Computed values

We ran DD-PBE0 on HSE06 geometries on a Pt<sub>Si</sub> center in 4H-SiC (4H, charge state +1, S = 1/2, hexagonal Si site, approximately Cs symmetry) and found that its net unpaired spin on all carbon atoms combined is 0.56 electrons, its net unpaired spin on all platinum atoms combined is 0.30 electrons and its net unpaired spin on all silicon atoms combined is 0.14 electrons.
We ran HSE06 on a nearest-neighbor Ge<sub>C</sub>–v<sub>C</sub> pair in C (Fd-3m) (-1 charge state, S = 1/2, approximate C2h symmetry) and found that its net unpaired spin on all carbon atoms combined is 1.01 electrons and its net unpaired spin on all germanium atoms combined is -0.01 electrons.